{"formula": "Sc₀.₂₅Zr₀.₇₅Ir₃B₄", "sg": "P6₃/m", "case": "randomly substituted solid solution", "xc": "r²SCAN", "mixing energy [meV/atom]": -3.2, "enthalpic interaction parameter [eV per shared site]": -0.138, "mass density [g/cm^3]": 13.29, "volume expansion relative to Vegard's rule [%]": 0.0}